CuCr₂Se₃Cl (space group P4₁); r2SCAN meta-GGA; crystallographic density D_x 5.19 g cm⁻³; energy above the convex hull of competing phases 14 meV per atom; atomisation energy per atom 3.66 eV atom⁻¹
ScMn₄Al₈ (space group I4/mmm); r2SCAN meta-GGA; crystallographic density D_x 3.95 g cm⁻³; atomisation energy per atom 3.78 eV atom⁻¹; total density of states (TDOS) at E_F 0.363 per eV per atom
MgP2O6 (space group I-42m); GGA-PBE; crystallographic density D_x 1.66 g cm⁻³; energy above the convex hull of competing phases 17 meV per atom; atomisation energy per atom 5.37 eV atom⁻¹ [experimental value: MgP2O6 (amorphous): density = 2.43 g/cm³ (melt-quenched glass)]
Li₃TiCl₆ (space group P2/m); r2SCAN meta-GGA; crystallographic density D_x 2.32 g cm⁻³; energy above the convex hull of competing phases 34 meV per atom; atomisation energy per atom 3.70 eV atom⁻¹